Task: estimate the rev-vdW-DF2//r2SCAN+rVV10 result for the reaction [O]* + MoCl5 → Cl* + [O]MoCl4* at a full inhibitor layer of pivalic acid (bound by tBuCOOH → C5H9O* + O* + ½ H2; 2.6 per nm²) on bare Mo(110) surface (in-plane cell area 1.54 nm²) (remark: not checked against measurements; from a constrained structure, not a true saddle; the top may be a constrained point on the way into the layer).
Answer: transition-state energy relative to the separated reactants -0.35 eV

Task: estimate the PBE0-D3(BJ) on r2SCAN+rVV10 geometries result for the reaction Si-C + H2 → Si-H + H-C of one molecule with one Si-C bond in CH2-bridged OSG (SiCOH) with CH2 at 25% of the bridging sites (modeled as Si32C16O48H32) (for one 1.87 Å Si–C bond selected for low product energy, attacked Si coordinated by 2 O and 2 C, leaving C by 2 H and 2 Si, at 107°, 111° and 116° to the breaking bond) (remark: barely checked against measurements; the glass is a bond-switching model; other bonds change too; probably about 0.2 eV too low, to judge by coupled cluster on molecules).
Answer: barrier height ΔE‡ relative to the infinitely separated molecule and glass 2.75 eV and ΔE‡ relative to the molecule's lowest minimum beside the bond 2.90 eV

Task: estimate the optB88-vdW//r2SCAN+rVV10 result for the reaction O-H* + SiH3Cl → O-SiH2Cl* + H2 on amorphous Al2O3 with 7.2 OH per nm² (1.11 nm² cell) (remark: r2SCAN+rVV10 missed its lab check on barriers; a higher saddle may lie on the way; one patch of a glass that a learned potential made; other bonds change too; the slab has a lower form).
Answer: transition-state energy relative to the separated reactants 0.02 eV

Task: estimate the r2SCAN+rVV10 result for the reaction O-H* + MoCl5 → O-MoCl4* + HCl at a full inhibitor layer of (dimethylamino)trimethylsilane (bound by SiMe3(NMe2) + H* → SiC3H9* + C2H7N; 2.7 per nm²), less one molecule per cell, on amorphous WO3 with 4.1 × 10¹⁴ OH/cm² (model of W native oxide) (in-plane cell area 1.46 nm²) (remark: not checked against measurements; from a constrained structure, not a true saddle; may be too low, as electrons probably enter the slab's coarsely sampled conduction band; one patch of a glass that a learned potential made).
Answer: transition-state energy relative to the separated reactants 0.60 eV, barrier height measured from the adsorbed state 1.49 eV and increase in TS energy caused by the inhibitor, relative to the uninhibited surface, each at its best site 0.80 eV

Q: What does ωB97M-V//r2SCAN+rVV10 give for the reaction N-H* + Hf(NMe2)4 → N-Hf(NMe2)3* + HNMe2 (Hf(NMe2)4 = tetrakis(dimethylamido)hafnium) on amorphous Si2N2O surface terminated with 1.7 NH2, 3.4 OH and 3.4 NH groups per nm² (in-plane cell area 1.18 nm²) (remark: r2SCAN+rVV10 missed its lab check on barriers; its edge-sharing tetrahedra may be unusually reactive; one patch of a glass that a learned potential made; the saddle may be that of another motion; the slab has a lower form)?
A: The transition-state energy relative to the separated reactants is -1.07 eV.

Task: estimate the r2SCAN+rVV10 result for the reaction Si-CH3 + CH3OH → Si-OCH3 + CH4 of one molecule with one Si-CH3 bond in OSG network (SiCOH) of composition Si27C18O45H54 with 1.5 silicon atoms per CH3 group (at one 1.84 Å bond picked for a low transition state and for a low product, with the attacked Si bonded to 3 O and 1 C, and the leaving C to 3 H and 1 Si at angles of 109°, 112° and 112° to the bond) (remark: barely checked against measurements; the glass is a bond-switching model; probably about 0.2 eV too low, to judge by coupled cluster on molecules).
Answer: barrier height ΔE‡ relative to the infinitely separated molecule and glass 1.39 eV and ΔE‡ relative to the molecule's lowest minimum beside the bond 2.00 eV

Q: What does rev-vdW-DF2//r2SCAN+rVV10 give for the reaction O-H* + MoO2Cl2 → O-MoO2Cl* + HCl at a full inhibitor layer of (dimethylamino)trimethylsilane (bound by SiMe3(NMe2) + H* → SiC3H9* + C2H7N; 3.0 per nm²) on hydroxylated ZrO2(-111) in the monoclinic phase, with 4.5 bridging OH/nm² (in-plane cell area 1.33 nm²) (remark: not checked against measurements; from a constrained structure, not a true saddle; the top may be a constrained point on the way into the layer)?
A: The transition-state energy relative to the separated reactants is 1.07 eV and the increase in TS energy caused by the inhibitor, relative to the uninhibited surface, each at its best site is 2.79 eV.

Q: What does r2SCAN+rVV10 give for the reaction Si-CH3 + HCl → Si-Cl + CH4 of one molecule with one Si-CH3 bond in amorphous organosilicate dielectric (SiCOH) containing one -CH3 group per silicon atom (simulated as Si22C22O33H66) (for one representative 1.84 Å Si–C bond, attacked Si coordinated by 3 O and 1 C, leaving C by 3 H and 1 Si, at 109°, 112° and 112° to the breaking bond) (remark: barely checked against measurements; the glass is a bond-switching model; probably about 0.2 eV too low, to judge by coupled cluster on molecules)?
A: The barrier height ΔE‡ relative to the infinitely separated molecule and glass is 1.60 eV and the ΔE‡ relative to the molecule's lowest minimum beside the bond is 2.09 eV.

Task: estimate the rev-vdW-DF2//r2SCAN+rVV10 result for the reaction [C5H7O2]* + MoCp2H2 → H* + [C5H7O2]MoH(C5H5)2 (MoCp2H2 = bis(cyclopentadienyl)dihydridomolybdenum) at a full inhibitor layer of acetylacetone (enol) (bound by Hacac + NH2* → C5H7O2* + NH3; 3.4 per nm²) on amorphous Si3N4 with 4.3 NH2 and 4.3 NH per nm² (1.16 nm² cell) (remark: not checked against measurements; a structure isn't fully relaxed; from a constrained structure, not a true saddle; its edge-sharing tetrahedra may be unusually reactive; one patch of a glass that a learned potential made; the slab has a lower form).
Answer: transition-state energy relative to the separated reactants 5.73 eV and barrier height measured from the adsorbed state 6.34 eV

Q: What does HSE06-D3(BJ)//r2SCAN+rVV10 give for the reaction HfCl4 → HfCl3* + Cl* at a full inhibitor layer of (dimethylamino)trimethylsilane (bound by SiMe3(NMe2) + H* → SiC3H9* + C2H7N; 3.4 per nm²), less one molecule per cell, on a-InGaZnO4 slab with 6.9 surface OH per nm² (in-plane cell area 1.16 nm²) (remark: not checked against measurements; from a constrained structure, not a true saddle; one patch of a glass that a learned potential made; the slab has a lower form; the top may be a constrained point on the way into the layer)?
A: The transition-state energy relative to the separated reactants is -0.59 eV and the increase in TS energy caused by the inhibitor, relative to the uninhibited surface, each at its best site is 1.27 eV.

Q: What does r2SCAN+rVV10 give for the reaction [C4H9S]* + MoCl5 → Cl* + [C4H9S]MoCl4 at a full inhibitor layer of butanethiol (bound by BuSH + OH* → C4H9S* + H2O; 5.6 per nm²) on Cu2O(100) with 5.6 bridging OH per nm² (a model of copper's native oxide) (1.43 nm² cell) (remark: not checked against measurements; a higher saddle may lie on the way; a surface atom is drawn up, over an unknown barrier; from a constrained structure, not a true saddle; includes a rearrangement of the surface; the top may be a constrained point on the way into the layer)?
A: The transition-state energy relative to the separated reactants is 1.43 eV.

Task: estimate the PBE0-D3(BJ) on r2SCAN+rVV10 geometries result for the reaction Si-O + HF → Si-F + H-O of one molecule with one Si-O bond in Al2SiO5 with an amorphous structure (at one 1.57 Å bond of the attacked SiO4 unit, selected for low transition-state energy, the leaving O bridging 1 Si and 1 Al at an angle of 121°) (remark: barely checked against measurements; a learned potential made the glass; other bonds change too; probably about 0.2 eV too low, to judge by coupled cluster on molecules; the search is unsure in glasses with a metal; the attacked bond doesn't fully break).
Answer: barrier height ΔE‡ relative to the infinitely separated molecule and glass -0.08 eV and ΔE‡ relative to the molecule's lowest minimum beside the bond 0.12 eV

Task: estimate the rev-vdW-DF2//r2SCAN+rVV10 result for the reaction Hf(NMe2)4 → C8H23HfN4* + H* (by C-H scission; Hf(NMe2)4 = tetrakis(dimethylamido)hafnium) at a full inhibitor layer of butanethiol (bound by BuSH → C4H9S* + ½ H2; 6.1 per nm²) on bare Co(0001) surface (in-plane cell area 1.47 nm²) (remark: not checked against measurements; a surface atom is drawn up, over an unknown barrier; from a constrained structure, not a true saddle).
Answer: transition-state energy relative to the separated reactants 5.00 eV and barrier height measured from the adsorbed state 5.42 eV

Q: What does r2SCAN+rVV10 give for the reaction Hf(MeCp)2Me(OMe) → Hf(MeCp)2(OMe)* + Me* (Hf(MeCp)2Me(OMe) = methoxo(methyl)bis(methylcyclopentadienyl)hafnium) at a full inhibitor layer of ethanol (bound by EtOH → C2H5O* + ½ H2; 6.7 per nm²) on bare W(110) surface (in-plane cell area 1.48 nm²) (remark: not checked against measurements; an unconfirmed saddle; the inhibitors move aside, over an unknown barrier)?
A: The transition-state energy relative to the separated reactants is 2.09 eV, the barrier height measured from the adsorbed state is 2.80 eV and the increase in TS energy caused by the inhibitor, relative to the uninhibited surface, each at its best site is 5.17 eV.

Task: estimate the rev-vdW-DF2//r2SCAN+rVV10 result for the reaction Ti(NMe2)4 → C8H23N4Ti* + H* (by C-H scission; Ti(NMe2)4 = tetrakis(dimethylamido)titanium) at a full inhibitor layer of (dimethylamino)trimethylsilane (bound by SiMe3(NMe2) → SiC5H14N* + ½ H2; 1.9 per nm²) on bare Ru(0001) surface (in-plane cell area 1.57 nm²) (remark: not checked against measurements; the inhibitors move aside, over an unknown barrier).
Answer: transition-state energy relative to the separated reactants 0.91 eV, barrier height measured from the adsorbed state 1.49 eV, increase in TS energy caused by the inhibitor, relative to the uninhibited surface, each at its best site 3.55 eV and energy of the adsorbed products relative to the separated reactants 0.38 eV

Q: What does r2SCAN+rVV10 give for the reaction Si-Si + HF → Si-F + H-Si of one molecule with one Si-Si bond in amorphous SiOₓ with x = 1.5 (modelled as Si44O66) (at one 2.33 Å bond picked for a low transition state, with the attacked Si bonded to 2 O and 2 Si, and the leaving Si to 2 O and 2 Si at angles of 101°, 111° and 122° to the bond) (remark: barely checked against measurements; the glass is a bond-switching model; probably about 0.2 eV too low, to judge by coupled cluster on molecules; the highest of 2 saddles)?
A: The barrier height ΔE‡ relative to the infinitely separated molecule and glass is 0.54 eV and the ΔE‡ relative to the molecule's lowest minimum beside the bond is 0.97 eV.

Task: estimate the HSE06-D3(BJ)//r2SCAN+rVV10 result for the reaction O-H* + Ru(EtCp)2 → O-Ru(EtCp)* + EtCpH (Ru(EtCp)2 = bis(ethylcyclopentadienyl)ruthenium) at a full inhibitor layer of bis(dimethylamino)dimethylsilane (bound by SiMe2(NMe2)2 + H* → SiC4H12N* + C2H7N; 2.1 per nm²), less one molecule per cell, on a-SiO2 slab with 4.1 surface OH per nm² (in-plane cell area 1.45 nm²) (remark: not checked against measurements; one patch of a glass that a learned potential made; the reference layer relaxed to a lower form; the slab has a lower form).
Answer: transition-state energy relative to the separated reactants 1.37 eV, barrier height measured from the adsorbed state 2.41 eV, energy of the adsorbed products relative to the separated reactants 0.79 eV and reaction energy from the separated reactants to the separated products 2.11 eV

Q: What does HSE06-D3(BJ)//r2SCAN+rVV10 give for the reaction [C4H9O3P]H* + MoO2Cl2 → [C4H9O3P]MoO2Cl* + HCl at a full inhibitor layer of butylphosphonic acid (bound by BuPO3H2 + OH* → PC4H10O3* + H2O; 3.4 per nm²), less one molecule per cell, on model native oxide of Mo: a-MoO3, 4.1 OH nm⁻² (in-plane cell area 1.46 nm²) (remark: not checked against measurements; a structure isn't fully relaxed; from a constrained structure, not a true saddle; one patch of a glass that a learned potential made; the reference layer relaxed to a lower form)?
A: The transition-state energy relative to the separated reactants is -0.08 eV and the barrier height measured from the adsorbed state is 0.74 eV.

Q: What does rev-vdW-DF2//r2SCAN+rVV10 give for the reaction [C5H7O2]* + Mo(PhEt)2 → [C5H7O2]Mo(PhEt)* + PhEt (Mo(PhEt)2 = bis(ethylbenzene)molybdenum) at a full inhibitor layer of acetylacetone (enol) (bound by Hacac → C5H7O2* + ½ H2; 3.4 per nm²), less one molecule per cell, on bare TiN(100) surface (in-plane cell area 1.78 nm²) (remark: not checked against measurements; from a constrained structure, not a true saddle)?
A: The transition-state energy relative to the separated reactants is 2.55 eV.

Task: estimate the rev-vdW-DF2//r2SCAN+rVV10 result for the reaction O-H* + HfCp2Me2 → O-Hf(C5H5)Me2* + CpH (HfCp2Me2 = bis(cyclopentadienyl)dimethylhafnium) at a full inhibitor layer of acetylacetone (enol) (bound by Hacac + OH* → C5H7O2* + H2O; 3.3 per nm²), less one molecule per cell, on a-HfO2 slab with 6.7 surface OH per nm² (in-plane cell area 1.19 nm²) (remark: not checked against measurements; from a constrained structure, not a true saddle; one patch of a glass that a learned potential made).
Answer: transition-state energy relative to the separated reactants 3.68 eV, barrier height measured from the adsorbed state 4.21 eV and increase in TS energy caused by the inhibitor, relative to the uninhibited surface, each at its best site 3.45 eV

Task: estimate the RPBE//r2SCAN+rVV10 result for the etch step *NH + HCl(g) → Cl (on 1 Zr) + *NH-H (HCl splitting its H-Cl bond; once the site has reacted with 1 HCl) on bare ZrN(100) surface (1.36 nm² slab cell) (remark: not checked against measurements; a barrierless path may exist).
Answer: transition-state energy relative to the separated reactants 0.19 eV and barrier height for the reverse reaction 2.00 eV

Task: estimate the RPBE//r2SCAN+rVV10 result for the reaction SiH2(g) + H* → SiH3* (insertion in a surface bond) at a surface Si atom on 4H-SiC(11-20) covered with H (in-plane supercell area 1.07 nm²) (remark: not checked against measurements; a structure isn't fully relaxed).
Answer: transition-state energy relative to the separated reactants -0.40 eV

Task: estimate the r2SCAN on r2SCAN+rVV10 geometries result for the reaction Si-O + NH3 → Si-NH2 + H-O of one molecule with one Si-O bond in BPSG oxide with atomic ratios B/Si = 3/14 and P/Si = 2/14 (simulation cell Si28B6P4O75) (attack at Si in 4-fold O coordination, leaving O attached to 1 P and 1 Si with a bond angle of 151°, at one 1.63 Å bond selected for a low-energy TS) (remark: barely checked against measurements; the glass is a bond-switching model; probably about 0.2 eV too low, to judge by coupled cluster on molecules).
Answer: barrier height ΔE‡ relative to the infinitely separated molecule and glass 0.33 eV and ΔE‡ relative to the molecule's lowest minimum beside the bond 0.64 eV

Q: What does rev-vdW-DF2 on r2SCAN+rVV10 geometries give for the reaction Si-N + NH3 → Si-NH2 + H-N of one molecule with one Si-N bond in hydrogenated amorphous silicon carbonitride (SiCN:H) with 39% H (modelled as Si36N22C28H54) (at one 1.77 Å bond picked as typical, with the attacked Si bonded to 1 N and 3 C, and the leaving N to 3 Si at angles of 113° and 119° to the bond) (remark: barely checked against measurements; the glass is a bond-switching model; probably about 0.2 eV too low, to judge by coupled cluster on molecules)?
A: The barrier height ΔE‡ relative to the infinitely separated molecule and glass is 1.76 eV and the ΔE‡ relative to the molecule's lowest minimum beside the bond is 2.17 eV.

Task: estimate the r2SCAN+rVV10 result for the reaction [C4H7O]* + Ru(tmm)(CO)3 → [C4H7O]Ru(tmm)(CO)2* + CO (Ru(tmm)(CO)3 = tricarbonyl(trimethylenemethane)ruthenium) at a full inhibitor layer of butanal (bound by butanal → C4H7O* + H*; 3.8 per nm²) on bare C54 TiSi2(001) surface (in-plane cell area 1.57 nm²) (remark: not checked against measurements; from a constrained structure, not a true saddle; the constraint may raise the top; the slab has a lower form).
Answer: transition-state energy relative to the separated reactants 1.67 eV and barrier height measured from the adsorbed state 2.33 eV

Task: estimate the HSE06-D3(BJ)//r2SCAN+rVV10 result for the reaction [C6H6N]* + TiCl4 → Cl* + [C6H6N]TiCl3 at a full inhibitor layer of aniline (bound by aniline + OH* → C6H6N* + H2O; 2.7 per nm²), less one molecule per cell, on a-TiO2 slab with 4.1 surface OH per nm² (in-plane cell area 1.46 nm²) (remark: not checked against measurements; from a constrained structure, not a true saddle; one patch of a glass that a learned potential made; the products lie above the transition state).
Answer: transition-state energy relative to the separated reactants -0.97 eV

Task: estimate the r2SCAN on r2SCAN+rVV10 geometries result for the reaction S-S + HF → S-F + H-S of one molecule with one S-S bond in GeS2 with an amorphous structure (site-averaged over 3 representative bonds) (remark: barely checked against measurements; a learned potential made the glass; probably about 0.2 eV too low, to judge by coupled cluster on molecules; many such bonds gave no path; at some sites a higher saddle may lie on the way).
Answer: barrier height ΔE‡ relative to the infinitely separated molecule and glass 2.36 eV and ΔE‡ relative to the molecule's lowest minimum beside the bond 2.60 eV

Task: estimate the r2SCAN+rVV10 result for the reaction MoCl5 → MoCl4* + Cl* at a full inhibitor layer of (dimethylamino)trimethylsilane (bound by SiMe3(NMe2) → SiC5H14N* + ½ H2; 1.8 per nm²) on bare Pt(111) surface (in-plane cell area 1.67 nm²) (remark: not checked against measurements; an unconfirmed saddle; the inhibitors move aside, over an unknown barrier).
Answer: transition-state energy relative to the separated reactants -1.81 eV, barrier height measured from the adsorbed state 0.34 eV and increase in TS energy caused by the inhibitor, relative to the uninhibited surface, each at its best site 1.30 eV